Simulation summary

Task: estimate the HSE result for BaMgPt2O6 (barium magnesium platinum oxide) (Cmcm, no. 63).
Answer: lattice thermal conductivity in its best direction at 300 K by the Boltzmann equation in HSE06 18.48 W/(m K)

Task: estimate the r²SCAN result for intermetallic CaLa5 (P-3m1, no. 164).
Answer: density 5.17 g/cm³, cohesive energy 3.61 eV/atom and states at Fermi level 1.36 per eV per atom

Q: What does r²SCAN+rVV10 give for a (201) slab of irarsite (IrAsS) (P213, no. 198)?
A: The surface energy is 2.13 J/m².

Q: What does r²SCAN give for CaAl2C2 (calcium aluminum carbide) (I4/mmm, no. 139)?
A: The formation energy is -0.14 eV per atom.

Task: estimate the r²SCAN+U result for RaCr2VO6 (radium chromium vanadium oxide) (Cmc21, no. 36).
Answer: shear modulus 45 GPa and Young's modulus 119 GPa

Q: What does r²SCAN with the coupling to phonons give for Ti4SiC3 (R-3m, no. 166)?
A: The Sommerfeld coefficient γ in r2SCAN is 3.98 mJ/(mol K²).

Task: estimate the r²SCAN result for Mg4P10Te (F-43m, no. 216).
Answer: volume 24.0 Å³ per atom

Task: estimate the HSE06, of the electrons alone, at long wavelengths result for SrLaZrTaO4N2 (P21, no. 4).
Answer: birefringence 0.116 and refractive index 2.359